DFT results

Task: estimate the AK13 result for CaB<sub>2</sub>SiO<sub>6</sub> [R-3] ((11-20) biaxial strain, ε = +2%).
Answer: calculated smallest valence-to-conduction band gap at the same k-point 7.212 eV